DFT results

With HSE06, we obtain for a (001) film of Cu3V2O8 (about 12 Å thick) (remark: doubtful) a maximum site-projected spin moment of 0.762 μB.
With RS-DDH, we obtain for Al_B in CsB₃H₃ (Fm3̄m, #225) (1-in-24 replacement) a calculated largest eigenvalue gap in the neighborhood of the Fermi level of 5.885 eV and a calculated gap between the highest occupied and lowest unoccupied levels of 5.885 eV.
With r2SCAN+D3(BJ)-ATM, we obtain for In_Si in zircon-type HfSiO₄ (1-in-8 replacement) a cell spin magnetic moment of 0.995 μB and a maximum site-projected spin moment of 0.100 μB.
With r2SCAN+SOC, we obtain for TiNb (110) (P4/mmm, #123) (film 7.2 angstroms in thickness) a γ_surf of 2.2 J m-2.
With r2SCAN+rVV10, we obtain for Va_Zn× in SrRuZnP (P4/nmm, #129) (periodic cell with 32 atoms) an electronic DOS in a window of about ±0.4 eV centered on the Fermi energy of 0.443 states/eV per atom.
Calculations on Hg substituting for Al (6-fold site) in Ba3Mg2Al7 (R-3m) (1 in 28) with PBEsol yield an electronic DOS in a window of about ±0.4 eV centered on the Fermi energy of 0.470 states/eV per atom.
With r2SCAN+rVV10, we obtain for Al_Ga (site 2 of 3) in Y₂Pt₃PdGa₄ (C222, #21) (1-in-12 replacement) a ΔE_sub of -0.4 eV.
Calculations on Hf_Al (site 2 of 2) in SrAl₄O₇ (C2/c, #15) (1-in-8 replacement) with LDA (remark: doubtful: it includes the strain energy of another functional's geometry) yield a ΔE_sub of 1.8 eV.
With LDA, we obtain for Au₃In₅Sb (Imm2, #44) (remark: doubtful: it includes the strain energy of another functional's geometry) an E_form of -0.1 eV per atom.
With HSE06, we obtain for ordered CaCuAs₀.₅Sb₀.₅ (112̄0) (P6̄m2, #187) (film 4.3 angstroms in thickness) a calculated smallest direct gap of 1.593 eV.
With AM05, we obtain for Si_C× (next to 1 C) in SiC (Amm2, #38) (48-atom supercell, C-rich conditions) (remark: doubtful: it includes the strain energy of another functional's geometry) a ΔE_f of 0.6 eV.
Calculations on Sc3RuPt2 (P4/mmm) with PBEsol yield a wavenumber of the lowest-lying optical phonon at the Brillouin zone centre (negative if imaginary) of 77.08 cm-1.